First-principles data

rigid-ion Morse (force field) run on B8 BaO, at a pressure of 16 GPa finished: volume = 17.3 Å³/atom
PET-MAD-S 1.6 (machine-learned potential) run on B19 MoRh [Pmma], -2.4% uniaxial strain along [100] finished: volume = 14.3 Å³/atom
r²SCAN run on SiN2 [Pa-3], -1.2% uniaxial strain parallel to [001] finished: energy relative to the unstrained cell = 2.610 meV/atom, uniaxial stress, positive in tension = -9.289 GPa
r2SCAN+rVV10 run on ZrV3Se8 [R-3m] finished: density = 5.417 g/cm³, mean distance to the nearest neighbour = 2.532 Å, lattice constant a = 6.993 Å, lattice constant c = 19.02 Å, mean distance from the V site to its 6 nearest neighbours = 2.524 Å
r²SCAN run on Al3ScGa2N4P2 [Cm], (001) in-plane biaxial strain of +2%, no out-of-plane cell relaxation finished: theoretical smallest direct gap = 0.272 eV
PBEsol run on Pb2InPd2RuMg3 [Amm2] (remark: without LO-TO splitting) finished: top optical phonon = 235 cm-1
r2SCAN-L run on D019 Ti3In [P63/mmc], +0.5% uniaxial strain along [1-100] finished: density of states within about 0.2 eV of the Fermi level = 0.942 states/eV per atom
PBEsol run on MgZnSe2 [Cm], Pm ordered phase finished: volume = 24.3 Å³/atom
HSE06+D3 run on CO2 [R-3m], at a pressure of 0.5 GPa finished: lattice constant a = 5.295 Å, density = 1.682 g/cm³, mean distance to the nearest neighbour = 1.162 Å, shortest distance from O to its first shell of neighbours = 1.162 Å, longest distance from O to its first shell of neighbours = 1.162 Å; vs experimental value: CO2 (dry ice, Pa-3) at ambient pressure: density 1560 kg/m³
HSE06 run on Si2Te [Cmcm] (remark: doubtful: it includes the strain energy of another functional's geometry) finished: energy of formation = -0.01 eV/atom
HSE06 run on CuIn4O7 [C2/m], at a pressure of 4 GPa finished: volume = 13.1 Å³/atom
r²SCAN run on CuPt6Zr [P4/mmm], at a pressure of 16 GPa (remark: doubtful: two programs disagree under PBEsol) finished: refractive index at 193 nm = 1.229